At the GGA-PBEsol level, Co4GeSi3 (space group R3, #146) (strained +3.6% in shear between [0001] and [11-20]) shows a calculated band gap of 0.00 eV. According to HSE06@PBE, gallium aluminum indium phosphide (Ga6AlInP8) (space group Pm, #6) (uniaxial strain ∥ [010]: -1.6%) has a calculated band gap of 2.03 eV. According to GGA-PBEsol, the Pt-Mn-Ga compound Pt2MnGa (space group Fm-3m, #225) (at the lattice parameters of Ni2MnGa) has a mean distance to the nearest neighbour of 2.480 Å and a mean distance from the Pt site to its 8 nearest neighbours of 2.480 Å. At the GGA-PBE level, the Mg-La-Ni compound MgLa2Ni2 (space group P4/mbm, #127) ((001) biaxial strain, ε = +2%) shows a calculated band gap of 0.00 eV.